{"formula": "4H-SiC", "case": "Co interstitial defect (Coᵢ), 4H polytype, charge +1, spin 1, about C3v symmetry, nucleus: Si with 4 C at 1.81 to 1.98 Å and 1 Co at 2.12 Å, 2.12 Å from the atom with the most spin, mean of 3 alike", "xc": "DD-PBE0 on HSE06 geometries", "remark": "the isotropic part lacks core polarization", "isotropic ²⁹Si hyperfine coupling a [MHz]": 4.56, "axial ²⁹Si hyperfine coupling b (A∥ = a + 2b) [MHz]": 0.82}
{"formula": "diamond cubic Si", "sg": "Fd-3m", "case": "As on Si's site next to Zn on Si's site, charge +1, spin 1, about C3v symmetry, nucleus: Si with 4 Si at 2.33 to 2.36 Å, 3.86 Å from the atom with the most spin, mean of 3 alike", "xc": "HSE06 hybrid DFT", "remark": "the ground state is unsure; probably depends on the cell's size; the isotropic part lacks core polarization", "isotropic ²⁹Si hyperfine coupling a [MHz]": 3.04, "axial ²⁹Si hyperfine coupling b (A∥ = a + 2b) [MHz]": -0.86}